First-principles data

R-type (parallel) bilayer GaS sliding from the AbbA BccB state to the AbbA CaaC state, sites lettered from the bottom, anions in capitals; optB86b-vdW (remark: not checked against measurements; sensitive to the choice of valence shells); shear domain wall energy γDW from the Frenkel-Kontorova model 0.694 eV/nm; energy per unit length of a tensile strain soliton (FK model) 1.121 eV/nm; FK-model width of a tensile domain boundary 6.91 nm
gaseous In(dmp), name: (3-dimethylaminopropyl)indium; CCSD(T)//ωB97X-D3(BJ) (remark: not checked against measurements); vertical IP 6.56 eV; first adiabatic ionization energy 6.36 eV
Mo solute atom in the Σ7 (321)/[-111] symmetric tilt GB in face-centred cubic Rh, substituting for Rh 1.9 Å from the boundary plane, one solute atom per 0.81 nm²; DFT-r2SCAN (remark: this method missed its lab check); segregation energy relative to a substitutional site in bulk Rh (negative = favorable segregation) 0.03 eV
diamond cubic Si in Fd-3m, interstitial Tc, in its lowest form at each charge; DD-r2SCAN; (1+/0) donor level above the valence band 0.55 eV; pressure coefficient of ε(+1/0) − EV -6 meV/GPa; pressure coefficient of the (+1/0) transition level relative to the conduction band, as depth below the CBM -11 meV/GPa
the Σ5 (110)/(7-10)[001] asymmetric tilt grain boundary in rock-salt TiN; RPBE (remark: not checked against measurements; may depend on the cell's size); grain boundary formation energy 1.610 J m⁻²
Cl transfer from adsorbed SiHCl3 to the Si/Ti-terminated C54-TiSi2(131) surface (unit cell with a < b < c) to give SiHCl2* and Cl*; rev-vdW-DF2 (remark: this method missed its lab check); barrier height from the adsorbed reactant to the transition state 0.18 eV; Ea,app (from the gas-phase reactant) -0.79 eV
the gas-phase ion-pair formation e⁻ + YCl2Br → YCl2⁺ + Br⁻ + e⁻; r2SCAN-D4//ωB97X-D3(BJ) (remark: not checked against measurements); thermochemical threshold Eth(0 K) 7.89 eV
gas-phase ion-pair formation e⁻ + Ir(CO)(PMe3) → Ir(PMe3)⁻ + CO⁺ + e⁻; B2GP-PLYP-D3(BJ)//ωB97X-D3(BJ) (remark: not checked against measurements; includes a large, rough spin-orbit shift; a ground state's spin is unsure); thermochemical threshold Eth(0 K) 16.07 eV